Calculated properties

- half-Heusler ScNiSb in F-43m: r2SCAN+rVV10 modulus of elasticity in shear 76 GPa, modulus of elasticity 188 GPa